First-principles data

r2SCAN+rVV10 with HSE06 band edges predicts that the bismuth (01-12)–1L zirconium triselenide interface (remark: the sheet didn't stay whole; this method failed a lab check: a barrier's change between two contacts, against spectra) has an electron barrier height of 0.751 eV and a hole barrier height of 0.473 eV.

r2SCAN with HSE06 band edges gives Y3Si5 on CdTe(001) (remark: this method failed a lab check: a barrier's change between two contacts on one III–V crystal; this method failed a lab check: a barrier's change between two nitrides or other such compounds on Si or Ge) an electron barrier height of 0.15 eV and a hole barrier height of 1.09 eV.